Computed values

formula	system	functional	remark	quadrupole coupling C_Q of ¹⁷O [MHz]
amorphous In-Ga-Zn-O (In:Ga:Zn = 3:1:2)	O atom (bonded to 3 In and 1 Ga; 3.20 Å from the defect) at an O vacancy with one H 2.8 Å away (charge -1; as H on metal; the missing O was bonded to 2 In, 1 Ga and 1 Zn; the metals nearest to the vacant site are In at 1.5 Å, In at 2.1 Å, Zn at 2.2 Å, Ga at 2.2 Å and Ga at 3.4 Å)	HSE06 on r2SCAN geometries	such values missed their lab check; a learned potential made the glass; metals trap two of the electrons, and in HSE06 such forms are almost never as stable as charge +1	-2.90
non-crystalline In-Zn oxide of metal composition In:Zn = 5:1	O atom (bonded to 3 In and 1 Zn at 2.12 to 2.35 Å), pristine, quenched model 3	LAK on r2SCAN geometries	such values missed their lab check; a learned potential made the glass	2.72
amorphous In-Ga oxide (In:Ga = 1:5)	O atom (bonded to 1 In and 2 Ga; 2.67 Å from the defect) (the higher in coupling of 2 such) at interstitial H (charge +1; as a hydroxyl; nearest metals Ga at 2.4 Å, Ga at 2.5 Å, In at 2.5 Å, Ga at 2.7 Å and Ga at 3.3 Å)	LAK on r2SCAN geometries	such values missed their lab check; a learned potential made the glass	6.21
non-crystalline In-Ga oxide of metal composition In:Ga = 2:1	O atom (bonded to 3 In; 2.79 Å from the defect) at interstitial H (charge +1; as a hydroxyl; nearest metals In at 2.6 Å, In at 2.8 Å, In at 2.8 Å, Ga at 3.3 Å and In at 3.6 Å)	LAK on r2SCAN geometries	such values missed their lab check; a learned potential made the glass	4.24